Within r²SCAN, a silver interstitial (Agᵢ) in monoclinic HfO₂ (total magnetic moment 1 μB for q = +2 and 0 μB for q = +1) (remark: this method missed its lab check) is found to have a double donor level (+1/+2) above Ev of 0.92 eV and a double donor level (+1/+2) below Ec of 3.67 eV. Within HSE, a substitutional oxygen impurity at the carbon site (O_C) in 4H-CSi (hexagonal C site, spin moment 0 μB in charge state +2 and 1 μB in charge state +1) is found to have a double donor level (+1/+2) above Ev of 2.13 eV and a double donor level (+1/+2) below Ec of 1.01 eV.